| formula | case | method | ¹¹B Fermi contact term A_iso [MHz] | dipolar hyperfine coupling T of ¹¹B (A∥ = a_iso + 2T) [MHz] | nuclear quadrupole coupling constant of ¹¹B [MHz] | ∫(ρ↑ − ρ↓) dV over the atom's Voronoi cell [electrons] |
|---|---|---|---|---|---|---|
| cubic BN | substitutional sulfur on the nitrogen site paired with a vacancy on the boron sublattice, charge -1, spin 1/2, about C3v symmetry, nucleus: B with 4 N at 1.49 to 1.58 Å, 2.83 Å from the atom with the most spin, mean of 6 alike | DD-PBE0 on HSE06 geometries | -4.84 | 0.92 | -0.93 | -0.002 |